Computed values

C12 Cd11 N24 Na1 (33-1) (space group C2/m) was studied in DFT (r2SCAN), where its specific surface energy equals 0.38 J m⁻².

L10 NiCu (110) (space group P4/mmm) was studied in DFT (r2SCAN), where its specific surface energy equals 2.13 J m⁻².

Ca3 Ga3 Si2 (021) (space group Cmcm) was studied in DFT (r2SCAN), where its specific surface energy equals 0.74 J m⁻².

The (101) surface of Rb4AuO4 (space group I4/m) was studied in DFT (r2SCAN), where its specific surface energy equals 0.29 J m⁻².

T2-Nb5SiB2 (103) was studied in DFT (r2SCAN), where its specific surface energy equals 2.91 J m⁻².

Within DFT (r2SCAN), Ag1 P1 Pt1 S2 (001) (space group Cmc2_1) (remark: may be polar) is found to have a specific surface energy of 0.76 J m⁻².

Au3 Ba1 Li2 (21-31) (space group P6/mmm) was studied in r2SCAN+rVV10, where its specific surface energy equals 0.75 J m⁻².

As12 Be8 P4 Sn7 Zr1 (2-10) (space group P1) was studied in DFT (r2SCAN) (remark: may be polar), where its specific surface energy equals 0.90 J m⁻².

N1 Ti2 Zr1 (10-10) (space group P6_3/mmc) was studied in DFT (r2SCAN), where its specific surface energy equals 1.91 J m⁻².

Within DFT (r2SCAN), Ba1 Cd3 Mg12 Te16 (321) (space group I-43m) is found to have a specific surface energy of 0.48 J m⁻².

Within DFT-PBEsol, Bi5 La3 Mg1 (0001) (space group P6_3/mcm) is found to have a specific surface energy of 0.67 J m⁻².

Bi3 Te1 (001) (space group Pmm2) was studied in r2SCAN+rVV10, where its specific surface energy equals 0.31 J m⁻².

Within r2SCAN+rVV10, the (110) surface of Zn2As2O7 (space group C2/m) is found to have a specific surface energy of 0.64 J m⁻².

orthorhombic nickel orthoarsenate (130) was studied in DFT (r2SCAN), where its specific surface energy equals 1.17 J m⁻².

Ca1 Pt1 (111) (space group Cmcm) was studied in DFT (r2SCAN), where its specific surface energy equals 0.84 J m⁻².

lithium strontium orthosilicate (10-10) (space group P3_121) was studied in DFT (r2SCAN), where its specific surface energy equals 0.96 J m⁻².

Within DFT (r2SCAN), Co7 Fe9 (211) (space group Pm-3m) is found to have a specific surface energy of 2.94 J m⁻².

Within DFT (r2SCAN), the (22-1) surface of Na3GdI6 (space group C2) (remark: perhaps lowered by a distortion) is found to have a specific surface energy of 0.15 J m⁻².

Within r2SCAN+rVV10, the (10-14) surface of BaCu2GeS4 (space group P3121) is found to have a specific surface energy of 0.71 J m⁻².

The (100) surface of LiGaO2 (space group Pna21) was studied in DFT (r2SCAN), where its specific surface energy equals 1.49 J m⁻².

B2 Ir5 Sc2 Ti1 (311) (space group P4/mbm) (alternate slab termination) was studied in DFT (r2SCAN), where its specific surface energy equals 2.36 J m⁻².

Within r2SCAN+rVV10, Fe2 Nb5 Se20 V1 (10-1) (space group Pm) is found to have a specific surface energy of 0.20 J m⁻².

Within DFT (r2SCAN), Mn1 Pt6 Ta1 (112) (space group P4/mmm) is found to have a specific surface energy of 1.98 J m⁻².

Ge1 Th2 (112) (space group I4/mcm) was studied in r2SCAN+rVV10, where its specific surface energy equals 1.56 J m⁻².